Computed values

Al₂W₅ (R3̄m, #166)
functional: PET-MAD-S 1.6 (machine-learned potential)
frequency of the lowest Γ-point optical mode (negative values denote imaginary frequencies): 113.7 1/cm

CsMnO₂ (Fd3̄m, #227)
functional: PBEsol
frequency of the lowest Γ-point optical mode (negative values denote imaginary frequencies): -170.1 1/cm

IrPtAg₃Al₅ (P4mm, #99)
functional: MACE-MPA-0 (machine-learned potential)
frequency of the lowest Γ-point optical mode (negative values denote imaginary frequencies): 24.37 1/cm

ordered LaCoZn₀.₅Cd₀.₅ (P3̄m1, #164)
functional: PBEsol
frequency of the lowest Γ-point optical mode (negative values denote imaginary frequencies): 25.75 1/cm

ordered LiInTe₁.₅S₀.₅ (C2, #5)
functional: PET-OMAD-S (machine-learned potential)
frequency of the lowest Γ-point optical mode (negative values denote imaginary frequencies): 48.51 1/cm

Ir₃Ge (Pm3̄m, #221)
functional: SevenNet-l3i5 (machine-learned potential)
frequency of the lowest Γ-point optical mode (negative values denote imaginary frequencies): 60.76 1/cm

Ca3Ag2Zn2P4 (P-3m1)
functional: PET-OMat-S (machine-learned potential)
frequency of the lowest Γ-point optical mode (negative values denote imaginary frequencies): 54.94 1/cm

Ni₃PtCu₄ (P2/m, #10)
functional: EAM (force field)
frequency of the lowest Γ-point optical mode (negative values denote imaginary frequencies): 87.90 1/cm

Y₃Fe₂Au (P4/mmm, #123)
functional: PET-OMat-S (machine-learned potential)
frequency of the lowest Γ-point optical mode (negative values denote imaginary frequencies): 46.32 1/cm

HfPt₈ (I4/mmm, #139)
functional: MACE-MPA-0 (machine-learned potential)
frequency of the lowest Γ-point optical mode (negative values denote imaginary frequencies): 74.14 1/cm

ordered Ti₂NiSi₁.₅Ge₀.₅ (Amm2, #38)
functional: MACE-MPA-0 (machine-learned potential)
frequency of the lowest Γ-point optical mode (negative values denote imaginary frequencies): 109.1 1/cm

TiV₂Co (Immm, #71)
functional: MACE-MPA-0 (machine-learned potential)
frequency of the lowest Γ-point optical mode (negative values denote imaginary frequencies): 133.2 1/cm

LiO₄Cl (P4₂/nmc, #137)
functional: MACE-MPA-0 (machine-learned potential)
frequency of the lowest Γ-point optical mode (negative values denote imaginary frequencies): -49.44 1/cm

Ta₆HgAu (P4/mmm, #123)
functional: PET-OMAD-S (machine-learned potential)
frequency of the lowest Γ-point optical mode (negative values denote imaginary frequencies): 30.16 1/cm

Au₂SnS₂Se (Cmc2₁, #36)
functional: PET-OMAD-S+D3(BJ) (machine-learned potential)
frequency of the lowest Γ-point optical mode (negative values denote imaginary frequencies): 27.96 1/cm

Sn3PtS7Te (R3m)
functional: PBEsol
frequency of the lowest Γ-point optical mode (negative values denote imaginary frequencies): 57.86 1/cm

RhCo₂Ir₂Al₅ (P4/mmm, #123)
functional: PBEsol
frequency of the lowest Γ-point optical mode (negative values denote imaginary frequencies): 77.97 1/cm

Lu₄FeMg₃ (P4/mmm, #123)
functional: PET-OMat-S (machine-learned potential)
frequency of the lowest Γ-point optical mode (negative values denote imaginary frequencies): 39.04 1/cm

SrCu₄Sb₄ (I4/m, #87)
functional: PET-OMAD-S (machine-learned potential)
frequency of the lowest Γ-point optical mode (negative values denote imaginary frequencies): 58.86 1/cm

Hf₃Cr₂C₄N (R3m, #160)
functional: MACE-MPA-0 (machine-learned potential)
frequency of the lowest Γ-point optical mode (negative values denote imaginary frequencies): 71.72 1/cm

BaGaP₂O₈ (C2/m, #12)
functional: MACE-MPA-0 (machine-learned potential)
frequency of the lowest Γ-point optical mode (negative values denote imaginary frequencies): 63.68 1/cm

ScPt₅Sb (P4/mmm, #123)
functional: PBEsol
frequency of the lowest Γ-point optical mode (negative values denote imaginary frequencies): 85.40 1/cm

SrFeAlSe₄ (P4/nbm, #125)
functional: MACE-MPA-0 (machine-learned potential)
frequency of the lowest Γ-point optical mode (negative values denote imaginary frequencies): 46.81 1/cm

CaAg₆Sn₂ (P4/mmm, #123)
functional: SevenNet-l3i5 (machine-learned potential)
remark: doubtful: it relaxed to a cell whose proportions differ from the given one's by over 8%
frequency of the lowest Γ-point optical mode (negative values denote imaginary frequencies): 46.85 1/cm